Calculated properties

HCl(ads) on Ni$_{2}$Al$_{3}$(10-11) with Al termination was studied in optB88-vdW//rev-vdW-DF2 (remark: the same calculation in rev-vdW-DF2 missed its lab check; some starts fell apart, so it may be short-lived), where its ΔE$_{ads}$ (negative for stable adsorption) equals -0.29 eV.
Within r2SCAN+rVV10//rev-vdW-DF2, Al(C$_{2}$H$_{5}$)$_{3}$ adsorbed on the Al/Ni-terminated (110) surface of NiAl at an acetylacetonate precoverage of 2.4 nm⁻² (1.64 nm² cell, acac: acetylacetonate) (remark: the same calculation in rev-vdW-DF2 missed its lab check on clean surfaces; the clean surface's cell may differ in width; it binds differently on the clean surface) is found to have an adsorption energy relative to that on the clean surface (positive = destabilized) of 0.26 eV.
Within optB86b-vdW on r2SCAN geometries, Fe in solid solution in Al in No. 225 (remark: the same calculation in r2SCAN missed its lab check on differences between solutes) is found to have a Q$_{vac}$ (equilibrium, from the most stable site) of 1.79 eV.
Within HSE06 on r2SCAN geometries, an In atom (bonded to 5 O; 3.41 Å from the defect) at interstitial H (charge -1; as a hydroxyl; nearest metals Zn at 2.5 Å, Zn at 2.6 Å, Zn at 2.7 Å, Zn at 2.7 Å and Zn at 2.8 Å) in a-In-Zn-O (cation ratio In:Zn = 1:3) (remark: such values missed their lab check, which had only other elements; a learned potential made the glass; it may ionize in a larger cell; metals trap two of the electrons, and in HSE06 such forms are almost never as stable as charge +1; includes a lasting rearrangement of the glass) is found to have a ¹¹⁵In quadrupole coupling C_Q (eQV_zz/h) of 249 MHz.
the reaction Rh(C2H4)2(acac)* → Rh(C2H4)2* + acac* on Rh(111) precovered with 10.2 Si per nm² (1.57 nm² cell, acac: acetylacetonate) was studied in r2SCAN+rVV10//rev-vdW-DF2 (remark: the same calculation in rev-vdW-DF2 missed its lab check on clean surfaces' barriers; the saddle has no imaginary mode on a rigid slab; the surface itself rearranges; the slab's lower magnetic state isn't used; the clean surface's value is doubtful), where its change in transition-state energy from the clean surface, with both energies relative to the gas equals -1.57 eV.
Within DFT-PBEsol, Mn substitution for Al at the coincidence-lattice interface between RhAl(110) and O-terminated α-quartz SiO$_{2}$(0001) (one solute atom per 1.25 nm², matched at 10:6 surface cells, rotated by 0°, SiO2 strained by 0.9% and -1.1%) (remark: not checked against measurements; an idealized interface, with no sites tried inside the SiO2; the partner has distorted) is found to have a segregation energy at the most stable site, relative to a substitutional site in bulk RhAl (negative = favorable segregation) of 0.46 eV.
interstitial F in amorphous InGaZnO4 of low density (5.24 g/cm³) (mean over sites) was studied in HISS + transition-state theory with r2SCAN prefactors (remark: a learned potential made the glass; not checked against measurements; a lower hop is often missed; one hop doesn't show how mobile it is), where its log₁₀(k/s⁻¹) for the lowest-barrier F hop to another site, q = -1, 100 °C equals -0.8, its log₁₀(k/s⁻¹) for the lowest-barrier F hop to another site, q = -1, 250 °C equals 3.0 and its log₁₀(k/s⁻¹) for the lowest-barrier F hop to another site, q = -1, 400 °C equals 5.2.
Within DFT-r2SCAN, Zn on Ga's site at the As core of the perfect 60° dislocation in GaAs in No. 216 (Burgers vector 1/2⟨110⟩, line along ⟨110⟩, glide plane (111), core structure: glide set, with a 5/7 ring and a single period, one defect per 16.0 Å of line) (remark: this method missed its lab check in Si; includes the potential of a charged line, which depends on the cell) is found to have a defect–dislocation binding energy for q = -1, positive for attraction of 0.26 eV.
Be on Si's site next to P on Si's site in 4H-SiC in P63mc (4H polytype, charge 0, spin 1/2, on the hexagonal site of Si and the quasi-cubic site of Si, about C1 symmetry, nucleus: P with 4 C at 1.78 to 1.84 Å, part of the defect, 4.51 Å from the atom with the most spin) was studied in DD-PBE0 on HSE06 geometries (remark: the isotropic part lacks core polarization), where its isotropic ³¹P hyperfine coupling constant equals 0.23 MHz and its axial hyperfine parameter b of phosphorus-31 (with A∥ = a + 2b) equals 1.06 MHz.
Within rev-vdW-DF2, the band of the Si-O stretch of O bonded to Hf and Si (the lower in wavenumber of 2 such; 3 modes per cell) at the reacting site after the step O-H* + (O)2Hf(NEtMe)2* → (O)3Hf(NEtMe)* + HNEtMe (earlier: Hf(NEtMe)4 binds at O-H and loses NEtMe as HNEtMe, then the grafted group loses NEtMe as HNEtMe to another O-H) on SiO$_{2}$ (amorphous, surface OH: 4.1 nm⁻²) (1.5 nm² cell) (remark: not checked against measurements; one small patch, and a learned potential made the glass; the product may have lower forms) is found to have an out-of-plane IR intensity per cell of 130 km/mol.
A Ga atom (bonded to 4 O; to 5 O without the defect; 2.37 Å from the defect) at an O vacancy (charge +2; the missing O was bonded to 1 In, 2 Ga and 1 Zn; nearest metals Zn at 2.2 Å, Ga at 2.3 Å, Ga at 2.4 Å, In at 2.5 Å and Zn at 3.4 Å) in amorphous In-Ga-Zn oxide (In:Ga:Zn = 3:1:2) was studied in DFT-r2SCAN (remark: such values missed their lab check; a learned potential made the glass), where its ⁷¹Ga NMR quadrupolar coupling parameter C_Q equals -18.7 MHz and its quadrupolar asymmetry parameter η$_{Q}$ equals 0.52.
Within PBEsol ΔSCF on r2SCAN+rVV10 geometries, a C atom (bonded to 3 H and Al, and to Hf of the surface) of intact adsorbed AlMe3 on clean monoclinic HfO$_{2}$(001) slab (coverage 0.95 per nm²) (remark: not checked against measurements; the surface is metastable, as it has a lower form; at best metastable, as a reacted form is lower) is found to have a C 1s core-level shift with respect to C bound to 3 H and Al in gaseous TMA of -0.31 eV.
Within RPBE on r2SCAN geometries, manganese diffusion by exchange with a vacancy in AlSc in No. 221 (on Sc's site, paired with a vacancy of Sc) (remark: not checked against measurements; the whole cell distorts, so it may depend on the cell's size; an upper bound; activation energies built on it missed their lab check) is found to have an E$_{m}$ (3D) of 1.47 eV and a highest saddle-point energy for solute jumps, relative to the most stable solute–vacancy pair of 1.31 eV.
an α-In$_{2}$Se$_{3}$-type monolayer of Al$_{2}$SeTe$_{2}$ (Se-Al-Te-Al-Te from the bottom) (the polar form is the one with its fourfold metal below, in the reversed form with its fourfold metal above, on the polar form's lattice) was studied in PBEsol with spin-orbit coupling (remark: not checked against measurements), where its absolute Γ-point VBM position (referenced to the vacuum above) equals -3.923 eV and its CBM energy vs. the upper vacuum level (at 0.92 of Γ→M) equals -3.295 eV.
C on N's site next to C on N's site in Si2N2O in Cmc21 (charge -1, spin 1/2, about C1 symmetry, nucleus: Si with 1 O at 1.64 Å, 2 N at 1.72 to 1.73 Å and 1 C at 1.79 Å, 1.79 Å from the atom with the most spin) was studied in r2SCAN on HSE06 geometries (remark: the isotropic part lacks core polarization), where its A$_{iso}$(²⁹Si) equals 30.8 MHz and its ²⁹Si dipolar hyperfine coupling T (A∥ = a$_{iso}$ + 2T) equals -1.40 MHz.
diffusion of the interstitial H along the Σ11 (113)[1-10] symmetric tilt grain boundary in L12 Al3Sc was studied in DFT-PBEsol (remark: not checked against measurements), where its segregation energy of the defect from the Al$_{3}$Sc lattice interior (negative = trapped at the boundary) equals -0.69 eV.
Within RPBE//rev-vdW-DF2, Hf(NH)Br$_{4}$* on Hf/N-terminated HfN(100) (remark: the same calculation in rev-vdW-DF2 missed its lab check) is found to have a formation energy referenced to solid Hf and gas-phase HBr, NH$_{3}$ and H$_{2}$ of -9.12 eV.
Ti in place of Si at the MoSi$_{2}$(110) (tetragonal) / TaN(0001) (WC-type, Ta-terminated) coincidence interface (one solute atom per 0.71 nm², matched at 4:9 surface cells, rotated by 0.1°, TaN strained by 2.8% and 2.5%) was studied in DFT-r2SCAN (remark: not checked against measurements; an idealized interface, with no sites tried inside the TaN; the host has moments that may be an artifact; the conductor would break within itself first), where its surface segregation energy of a substitutional solute from bulk MoSi$_{2}$ onto the MoSi$_{2}$ fracture surface (< 0 when bound) equals -1.49 eV.
A C atom (bonded to 3 H and N; one of 6 alike) of intact adsorbed HfCp(NMe2)3 on clean Cu(111) (coverage 0.67 per nm²) was studied in r2SCAN ΔSCF on r2SCAN+rVV10 geometries (remark: not checked against measurements), where its work-function-corrected C 1s BE shift (adsorbate-free surface Φ added) relative to C coordinated to 3 H and one N in tris(dimethylamino)cyclopentadienylhafnium vapor equals -0.27 eV.
Within r2SCAN ΔSCF, an O atom (of a hydroxyl; neighbours In at 2.14 Å (which has 5 O), In at 2.37 Å (6 O), In at 2.43 Å (5 O); H at 0.986 Å; 0.99 Å from the defect) at interstitial H (charge +1; as a hydroxyl; nearest metals In at 2.5 Å, In at 2.6 Å, In at 2.8 Å, In at 2.9 Å and Ga at 3.1 Å) in amorphous oxide with a metal composition of In:Ga:Zn = 2:3:1 (remark: a learned potential made the glass; without the cell's charged background, about 0.2 eV higher per unit of positive charge) is found to have an O 1s chemical shift in binding energy, referenced to the average of all O sites in the defect-free film of 1.47 eV.
Within PBEsol ΔSCF on r2SCAN geometries, the vacancy–magnesium complex ($\mathrm{V_{B}}$–$\mathrm{Mg_{B}}$) in h-BN (at the measured lattice, charge -2, atom: B with 4 N at 1.54 to 1.63 Å, 1.6 Å from the defect) (remark: such values missed their lab check, which had only other elements) is found to have a B 1s core-level shift relative to the perfect crystal of -1.48 eV.
An H atom (of a hydroxyl; nearest O at 0.969 and 2.44 Å; its O has Zn at 2.05 Å (which has 4 O), Zn at 2.10 Å (5 O), In at 2.30 Å (6 O)) at interstitial H (charge +1; as a hydroxyl; nearest metals Zn at 2.4 Å, Zn at 2.5 Å, Zn at 2.6 Å, Zn at 2.7 Å and In at 2.7 Å) in amorphous In-Zn oxide (In:Zn = 1:2) was studied in DFT-r2SCAN (remark: such values missed their lab check, which had only other elements; a learned potential made the glass), where its ²H C_Q equals 0.295 MHz and its quadrupolar asymmetry parameter η$_{Q}$ equals 0.02.
Within DFT-r2SCAN, the vacancy–niobium complex ($\mathrm{V_{Sn}}$–$\mathrm{Nb_{Sn}}$) in rutile SnO$_{2}$ (in its lowest form at each charge) (remark: not checked against measurements) is found to have a relaxation volume in charge state -2 with the Fermi level at the valence band maximum of 6.1 Å3 and a defect relaxation volume in charge state -2 at E$_{F}$ = E$_{CBM}$ of -11.0 Å3.
acid hydrolysis of the Ge–O bond in Ge(OH)F$_{2}$-OSiH$_{3}$ (a cluster model of SiGe oxide) with aqueous H$_{3}$O⁺ (3 further explicit waters, etchant at 1 mol/L, associative path) was studied in LC-ωPBE-D3(BJ)/SMD//B3LYP-D4 (remark: this method missed its lab check; probably too high, as the hydronium must stay beside the bond), where its Gibbs energy of the third reaction intermediate (adduct) minus the summed Gibbs energies of the individual reactants at 25 °C equals 35.3 kJ/mol, its Gibbs free energy change at 25 °C on going from the separated reactants to transition state 4 (breaking of the Ge-O bond) equals 55.9 kJ/mol and its ΔG$_{PC}$ relative to isolated reactants (T = 25 °C) equals 41.8 kJ/mol.
Within DD-r2SCAN, the hydrogen–sulfur complex ($\mathrm{H_{i}}$–$\mathrm{S_{N}}$) in hexagonal GaN (net spin 0 μB at charge +2 and 1 μB at charge +1) (remark: one charge is never the lowest (negative U); the pair isn't bound at some charges) is found to have a (2+/+) defect level above the top of the valence band of 3.13 eV and a (2+/+) defect level below the bottom of the conduction band of 0.56 eV.
Within DFT-r2SCAN, an excess argon atom in a-WN (in one cell, at the most stable site, with nearby atoms W 2.54, N 2.64, N 2.68, N 2.69, W 3.02, W 3.19 Å away, without zero-point energy) (remark: not checked against measurements; a most stable site has a host atom moved to another place, and a lower one may have been missed; a learned potential made the glass) is found to have a solution energy at the most stable site per atom, from Ar gas of 2.89 eV.
Copper incorporated on the lanthanum sublattice ($\mathrm{Cu_{La}}$) in hexagonal La$_{2}$O$_{3}$ in No. 164 (in the growth that favours it most, with chemical potentials relative to the elements of -0.62 eV for Cu and -7.53 eV for La) was studied in r2SCAN with HSE06 band edges (remark: not checked against measurements), where its formation energy with the Fermi level at midgap equals 0.79 eV.
oxygen vacancy near the SiO$_{2}$/Si(111) interface (2.4 Å into the amorphous SiO2 from interface 1, at a site bonded to 2 Si) was studied in HISS (remark: one site in one model; one charge is only metastable; its rebonding leaves an atom further out short of a bond; the same calculation in HSE06 missed its lab check), where its E$_{t}$ − E$_{v}$ (+2/0), Si equals -0.17 eV.
Palladium at an interstitial site ($\mathrm{Pd_{i}}$) in Al$_{7}$ScN$_{8}$ in No. 8 (an ordered alloy, with the pure elements as reservoirs) was studied in DFT-HSE06 (remark: a lower state may be missing; a hybrid suits this metal reservoir poorly; not checked against measurements), where its defect formation energy ΔH$_{D}$,q (q = +4, E$_{F}$ = E$_{V}$) equals 0.87 eV, its defect formation energy ΔH$_{D}$,q (q = +3, E$_{F}$ = E$_{V}$) equals 1.25 eV, its defect formation energy ΔH$_{D}$,q (q = +2, E$_{F}$ = E$_{V}$) equals 1.72 eV and its defect formation energy ΔH$_{D}$,q (q = +1, E$_{F}$ = E$_{V}$) equals 2.86 eV.
a CuInP2S6-type monolayer of CuGaP2Se6 in its polar form (the polar form is taken with its dipole pointing up, in an applied vertical field D/ε0, positive upward, atoms held fixed) was studied in DFT-PBEsol (remark: not checked against measurements), where its α$_{zz}$/ε_0 (out-of-plane electronic polarizability per area, from the slope of potential step vs. field) equals 5.51 Å.
An ordered monolayer of the phosphonic acid C7H9O3P (R-PO(OH)2 → RPO3H* + ½ H2, R = benzyl) on bare TiN(100) surface (4.48 molecules per nm², 2 per cell) was studied in r2SCAN+rVV10 on rev-vdW-DF2 geometries (remark: not checked against measurements), where its ΔE$_{rxn}$ per molecule (vs uncoated surface + gas, negative if favourable) equals -3.73 eV and its substrate workfunction (WF) before SAM deposition equals 2.79 eV.
Within ωB97M-V/C-PCM//B3LYP-D4, H$_{3}$O⁺-mediated hydrolysis of the Si–O bond of Si(OH)$_{3}$-OH in water (4 further explicit waters, etchant at 1 mol/L, associative path) (remark: this method missed its lab check; probably too high, as the hydronium must stay beside the bond) is found to have a ΔG‡(25 °C, largest rise from reactants or any earlier minimum) of 71.9 kJ/mol and a log₁₀(k$_{TST}$/s⁻¹) per bond (25 °C, [etchant] = 1 M) of 0.2.